We ran r2SCAN molecular dynamics on the recoil ejection of Pd from the surface of pristine Pd(100) (kick along the outward normal to the Pd atom, which has 8 Pd-Pd bonds to the surface and is outermost, 1.21 nm² cell at 0 K, one trajectory after a recoil of 5.426 eV) and found that its normal translational energy En of Pd at time 16.84 fs is 4.99 eV, its normal translational energy En of Pd at time 35.42 fs is 4.19 eV, its normal translational energy En of Pd at time 52.36 fs is 3.45 eV, its normal translational energy En of Pd at time 75.34 fs is 2.52 eV, its normal translational energy En of Pd at time 102.78 fs is 1.68 eV and its normal translational energy En of Pd at time 130.54 fs is 1.16 eV.